Formula & Symmetry & System & Theory & Remark & Result & observed \\
\hline
Rh$_{3}$Ir$_{5}$Sb$_{8}$Se$_{6}$S$_{2}$ & P1 & - & r2SCAN meta-GGA & - & modulus of rigidity 79 GPa; elastic modulus (E) 199 GPa & - \\
CaLa$_{3}$Rh$_{8}$ & R3m & - & r2SCAN meta-GGA & - & formation energy -0.7 eV per atom & - \\
WP & P42mc & - & the bands' velocities (r2SCAN, with PBEsol's spin-orbit correction) & - & plasma frequency ω$_{p}$ (r²SCAN, with any spin-orbit correction) 4.28 eV & - \\
CsInSb2As2 & C2221 & - & r2SCAN+rVV10 & - & net magnetization 0.0 μ_B/atom & - \\
Bi$_{4}$Te & Cm & no spin & r2SCAN+rVV10 & - & formation energy -0.1 eV per atom & - \\
PdScO$_{2}$ & R-3m & - & DFT (PBEsol) & - & formation energy -2.3 eV per atom & - \\
bixbyite Y$_{2}$O$_{3}$ & - & - & HSE06 hybrid DFT & - & calculated lowest direct bandgap 5.68 eV & band gap = 5.6 eV (approximate value) \\
Au4Cd3Zn & P4/mmm & - & r2SCAN meta-GGA & - & incompressibility 109 GPa & - \\
BaMoO2F & P4/mmm & - & r2SCAN+U & - & volumetric mass density 6.45 g cm⁻³; E$_{hull}$ (compound itself excluded from the hull) 179 meV per atom & - \\
BiCuTe$_{2}$ & Pnma & - & r2SCAN+rVV10 & - & cell volume per atom 30 Å³ per atom & - \\
ZrMo$_{2}$N$_{4}$ & Cc & - & r2SCAN meta-GGA & - & cell volume per atom 11 Å³ per atom & - \\
LiBaP & P6$_{3}$/mmc & - & TASK & - & calculated min. direct gap minus E$_{g}$ (TASK mGGA) 0.05 eV & - \\
Nd$_{2}$LuGa$_{5}$O$_{12}$ & I-42d & - & r2SCAN meta-GGA & 4f moments left out & net magnetization 0.0 μ_B/atom & - \\
AgPt$_{3}$O$_{6}$ & Cmmm & - & r2SCAN meta-GGA & - & volumetric mass density 11.21 g cm⁻³; E$_{hull}$ (compound itself excluded from the hull) -18 meV per atom; cohesion energy 4.28 eV per atom; electronic density of states at the Fermi level N(E$_{F}$) 0.23 per eV per atom & - \\
CsGaTe2 & C2/c & temperature: 300 & Boltzmann equation in PET-MAD, on a structure that the potential relaxed and DFT didn't & - & relative weight of the Wigner coherence term in κ$_{lat}$ at room temperature (BTE with an ML interatomic potential) 27.55 %; τ$_{4ph}$⁻¹/τ$_{tot}$⁻¹ for heat-carrying phonons at room temperature (machine-learned potential, Boltzmann equation) 12.8 %; mean free path above which phonons carry half of the heat at room temperature (Boltzmann transport, machine-learned potential) 16.5 nm; a-axis lattice thermal conductivity at room temperature (BTE, machine-learned potential) 0.50 W/m-K; lattice thermal conductivity along the b axis at room temperature from the Boltzmann transport equation with a machine-learning potential 0.49 W/m-K; lattice thermal conductivity κ$_{L}$ in the c direction at room temperature from the phonon BTE with a machine learning interatomic potential 0.24 W/m-K & - \\
Hg$_{3}$V$_{2}$O$_{6}$ & P-1 & (011) surface plane & r2SCAN meta-GGA & perhaps lowered by a distortion & specific surface energy 0.3 J/m2 & - \\